First-principles data

crystal, space group, method, result, experimental value
Heusler InPd2Lu, -, PBE, density 10.96 g/cm³; cohesive energy 4.30 eV/atom; states at Fermi level 0.47 per eV per atom, -
RbBr7, Cm, r2SCAN+rVV10, density 3.72 g/cm³; cohesive energy 1.90 eV/atom, -
tetragonal AlTlF4, No. 123, r2SCAN, density 6.08 g/cm³; energy above competing phases 7 meV/atom; cohesive energy 4.79 eV/atom, density = 6.09 g/cm³ (tetragonal)
orthorhombic GaCuS2, No. 33, r2SCAN, density 4.40 g/cm³; energy above competing phases 7 meV/atom; cohesive energy 3.87 eV/atom, "GaCuS2 (chalcopyrite, I-42d): density = 4.38 g/cm³ (298 K)"
B2 NiTi, No. 221, r2SCAN, density 6.63 g/cm³; cohesive energy 5.00 eV/atom; states at Fermi level 1.23 per eV per atom, "density = 6.45 g/cm³ (austenite, typical value for wire)"
rhombohedral Fe2LuO4, No. 166, r2SCAN+U+rVV10, density 6.82 g/cm³; energy above competing phases 65 meV/atom; states at Fermi level 0.15 per eV per atom, -
monoclinic Si9Sb, No. 10, r2SCAN+rVV10, density 2.92 g/cm³; energy above competing phases 66 meV/atom; cohesive energy 4.55 eV/atom, -
tetragonal CrNiSbO6, No. 102, r2SCAN, density 6.00 g/cm³; energy above competing phases 100 meV/atom; cohesive energy 4.66 eV/atom; states at Fermi level 0.17 per eV per atom, -
orthorhombic Rh2Ni, No. 71, r2SCAN, density 11.40 g/cm³; energy above competing phases 42 meV/atom; cohesive energy 5.14 eV/atom; states at Fermi level 1.39 per eV per atom, -
ThMn3CoB, P6/mmm, r2SCAN, density 8.85 g/cm³; cohesive energy 4.59 eV/atom; states at Fermi level 0.69 per eV per atom, -
LuHf2TaO8, Cmc21, PBEsol, density 10.21 g/cm³, -
full-Heusler AlTiMn2, -, r2SCAN, density 5.72 g/cm³; cohesive energy 3.98 eV/atom; states at Fermi level 0.472 per eV per atom, -
rhombohedral ScLiTe2, No. 166, r2SCAN+rVV10, density 4.95 g/cm³; energy above competing phases 16 meV/atom; cohesive energy 4.09 eV/atom, -
monoclinic HgKBO3, No. 15, PBEsol, density 4.99 g/cm³, -
monoclinic YSe2H, No. 11, r2SCAN, density 4.70 g/cm³; energy above competing phases 28 meV/atom; cohesive energy 4.23 eV/atom, -
L12 GaFe3, -, r2SCAN, density 8.16 g/cm³; energy above competing phases -26 meV/atom; cohesive energy 4.33 eV/atom; states at Fermi level 0.39 per eV per atom, -
orthorhombic Ni3Cs2S4, No. 69, r2SCAN, density 4.29 g/cm³; cohesive energy 3.91 eV/atom, -
tetragonal Ga2Ir2Gd, No. 129, r2SCAN, density 12.50 g/cm³; energy above competing phases 1 meV/atom; cohesive energy 5.58 eV/atom; states at Fermi level 0.43 per eV per atom, -
rhombohedral SnRh3LaS2, No. 166, PBE, density 7.42 g/cm³; energy above competing phases 149 meV/atom; cohesive energy 5.24 eV/atom, -
trigonal Zr2PTe2, No. 164, r2SCAN+rVV10, density 6.09 g/cm³; energy above competing phases 5 meV/atom; cohesive energy 5.39 eV/atom; states at Fermi level 0.33 per eV per atom, -
orthorhombic VFeCoO4, No. 74, r2SCAN, density 5.21 g/cm³; energy above competing phases 20 meV/atom; cohesive energy 5.53 eV/atom; states at Fermi level 0.20 per eV per atom, -
orthorhombic Bi2GeO5, No. 36, PBE, density 7.77 g/cm³; energy above competing phases 10 meV/atom; cohesive energy 4.45 eV/atom, -
monoclinic ordered BeGe0.6Si0.4N2, No. 6, PBE, density 4.23 g/cm³; energy above competing phases 14 meV/atom; cohesive energy 5.41 eV/atom, -
triclinic Ni2O2F, No. 2, r2SCAN, density 5.76 g/cm³; cohesive energy 4.54 eV/atom, -